r²SCAN predicts that Ti₂CoIrSb₂ in P-4m2, No. 115 has an enthalpy of mixing ΔH_mix from the F-43m end members TiCoSb and TiIrSb of 19.64 meV per atom.